* monoclinic Al3 As1 N3 Sb1 (Cm, no. 8): r2SCAN meta-GGA ⟨d⟩ from the As site to its 3 NNs 2.570 Å
* monoclinic As1 In1 S1 (C2/m, no. 12): r2SCAN+D3(BJ) ⟨d⟩ from the As site to its 3 NNs 2.557 Å